{"compound": "ordered K2Se2.5S0.5", "space_group": "Cm", "method": "HSE06+D3(BJ)", "remark": "doubtful: it includes the strain energy of another functional's geometry", "energy of mixing from K2S3 and K2Se3 in the Cmc21 structure [meV/atom]": 18.55}